Computed values

Task: estimate the DFT-LDA result for P42/nmc HfO2 containing 3.12 cation% La, 3.12 cation% Sc and compensating vacancies on 1.56% of O sites (zero external stress, random alloy modelled by one Hf30LaScO63 SQS) (remark: the same calculation in r2SCAN+rVV10 missed its lab check; the tetragonal cell is distorted, and is tetragonal only on average).
Answer: εr^S (static, mean) 28.5, smallest principal value of εr^S (static) 23.1, intermediate principal static dielectric constant at constant strain 29.4 and largest principal static εr at constant strain 33.0